1. F8H2PbPt (C2/m, monoclinic): r²SCAN + SOC r2SCAN+SOC band gap 2.48 eV
2. C11H11N3O7 (P-1, triclinic): r²SCAN + SOC r2SCAN+SOC band gap 2.68 eV
3. C15H12AgF3N4O3S (P-1, triclinic): r²SCAN + SOC r2SCAN+SOC band gap 3.16 eV
4. ordered AuInSe0.5S1.5 (C2, monoclinic): r²SCAN + SOC r2SCAN+SOC band gap 1.09 eV
5. Cd2GeSe4 (I-42m): r²SCAN + SOC r2SCAN+SOC band gap 1.78 eV
6. C14H17ClO3S (P2_1, monoclinic): r²SCAN + SOC r2SCAN+SOC band gap 3.89 eV
7. Ba4LuO8Sb (Cmmm, orthorhombic): r²SCAN + SOC r2SCAN+SOC band gap 3.39 eV
8. C9H11Cl2NO2 (C2/m, monoclinic): r²SCAN + SOC r2SCAN+SOC band gap 4.92 eV
9. Nb2O9Sr4 (P-1, triclinic): r²SCAN + SOC r2SCAN+SOC band gap 2.13 eV
10. Ag3B6IO10 (Pnma, orthorhombic): r²SCAN + SOC r2SCAN+SOC band gap 2.98 eV
11. α-Na2O3Pt (C2/c, monoclinic): r²SCAN + SOC r2SCAN+SOC band gap 1.88 eV
12. C14H14N12O6Zn (P-1): r²SCAN + SOC r2SCAN+SOC band gap 3.00 eV